First-principles data

r²SCAN+rVV10 predicts that C7H3OClF2 (P-1) has an electron effective mass of 6.90 electron masses.
r²SCAN+rVV10 predicts that C₉H₇NO₄ (P2₁) has an electron effective mass of 25.00 electron masses.
r²SCAN+rVV10 gives ScCe₃Rb₄S₈ (R3̄m) an electron effective mass of 0.85 electron masses.
r²SCAN+U gives CoEr₂BaO₅ (Immm) an electron effective mass of 0.75 electron masses.